DFT results

We ran r²SCAN on interstitial B at the coincidence interface of Si-terminated CoSi2(111) with N-terminated wurtzite AlN(000-1) (1.10 nm² of interface per solute atom, surface cell ratio 9:13, relative rotation 13.9°, residual AlN strain 0.7% / 0.7%) (remark: not checked against measurements; an idealized interface, with no sites tried inside the AlN; it's nearly two separate defects in one place; may depend strongly on the coverage) and found that its segregation energy from its most stable form, which pushes one Co off its site into an interstice, in bulk CoSi2 (negative if bound) (most stable site) is -1.03 eV.

When B_i at the CoSi2(111)/3C-SiC(111) CSL interface (both surfaces Si-terminated) (1.10 nm² of interface per solute atom, surface cell ratio 9:13, relative rotation 13.9°, residual SiC strain 1.5% / 1.5%) is calculated with RPBE (remark: not checked against measurements; an idealized interface, with no sites tried inside the SiC; it's nearly two separate defects in one place), the segregation energy from its most stable form, which pushes one Co off its site into an interstice, in bulk CoSi2 (negative if bound) (most stable site) is -1.37 eV.